{"formula": "interstitial O near the SiO₂/Si₀.₇₅Ge₀.₂₅(001) interface, with the Si₀.₇₅Ge₀.₂₅ strained to Si", "case": "d = 3.7 Å into a-SiO₂ (interface 2), coordination 1 O + 1 Si for charge 0 and 2 Si for charge -2", "xc": "r²SCAN", "remark": "one site in one model; one charge is only metastable; its depth differs with its charge; the same calculation in HSE06 missed its lab check", "thermodynamic charge-state transition energy (0/-1) from the valence band top of Si₀.₇₅Ge₀.₂₅ [eV]": -0.59}
{"formula": "Ni on Si's site near the interface of pseudomorphic Si0.75Ge0.25 on Si(001)", "case": "Δz = 1.9 Å into Si from interface 1, site with coordination 4 (all Si)", "xc": "r²SCAN", "remark": "one site in one model; one charge is only metastable", "thermodynamic charge-state transition energy (+2/+1) from the valence band top of Si₀.₇₅Ge₀.₂₅ [eV]": -0.29, "thermodynamic charge-state transition energy (+1/0) from the valence band top of Si₀.₇₅Ge₀.₂₅ [eV]": -0.16, "thermodynamic charge-state transition energy (-1/-2) from the valence band top of Si₀.₇₅Ge₀.₂₅ [eV]": 0.61}
{"formula": "a Si vacancy near the interface of HfO2/SiO2 on Si0.75Ge0.25(001) strained to Si", "case": "3.1 Å into the Si0.75Ge0.25 from interface 1, the upper (001) face of Si0.75Ge0.25 against SiO2", "xc": "HSE06", "remark": "one site in one model; the defect moves or rebonds away from this site; this method missed its lab check", "thermodynamic charge-state transition energy (0/-2) from the valence band top of Si₀.₇₅Ge₀.₂₅ [eV]": 0.34}